Calculated properties

At the RPBE level, W at the Cu(111)/β-Si3N4(0001) coincidence interface (one impurity atom per 0.50 nm², near-coincidence match of 9:1 surface cells, in-plane rotation 0°, misfit accommodated by straining Si3N4 -0.3% and -0.3%) (remark: the same calculation in r2SCAN missed its lab check; an idealized interface, with no sites tried inside the Si3N4; the fracture surfaces are metastable; the conductor would break within itself first; holds only for this coverage, as the guest rebuilds the face; includes a transfer of charge that parted faces wouldn't have) shows a Rice-Wang change in cleavage work per impurity atom (negative when embrittling), impurity left on the Si3N4 side of the cleaved interface of -0.56 eV.

According to r²SCAN+rVV10 with HSE06 band edges + a hydrogenic model with r²SCAN's band mass, La_Mg in ordered Mg0.5Zn0.5Se [P-4m2, No. 115] (atomically ordered alloy) (remark: less sure for a partly filled d or f shell; the host's gap may be too narrow; this method missed its lab check) has a (+/0) level relative to the valence band maximum of 2.90 eV and a (+/0) level's depth below the conduction band minimum of 0.04 eV.

At the RPBE//r²SCAN+rVV10 level, the reaction 1/2 F2(g) → F(surface) on initially unpassivated gold (100) surface with fluorine adsorbed to an areal density of 11.9 atoms/nm² (1.34 nm² surface cell) (remark: r2SCAN+rVV10 missed its lab check; a rebuilt layer, which a real surface needn't reach) shows a mean differential reaction energy over the range from zero to this coverage of -1.41 eV and a mean differential reaction energy over the coverage step from 8.9 per nm² to this coverage of -1.13 eV.

At the r²SCAN+rVV10 level, a shorted capacitor of polar (Pca21) Hf0.5Zr0.5O2 (001) between O-ended IrO2(100) electrodes (8 cation planes thick, ordered alloy, rutile IrO2 strained to fit the film, abrupt single-domain model, polarization counted from cubic fluorite, with 1/2 O added for each outermost cation at its top interface, polarized toward the top interface) (remark: not checked against measurements; an electrode reconstructed) shows an out-of-plane polarization ratio P_mid-film/P_bulk of 111 %.